Computed values

With r2SCAN, we obtain for Ba3HfSn2O9 (space group P-3m1, no. 164) a Raman shift of the strongest line of 783 cm^-1, a percentage of the total Raman spectral area in the strongest line of 47, a scattering efficiency per unit path length and solid angle of the strongest Raman peak of 40 ×10⁻⁹ per cm per sr, a Raman scattering efficiency integrated over the whole spectrum of 85 ×10⁻⁹ per cm per sr and a ⟨ε∞⟩ of 4.24.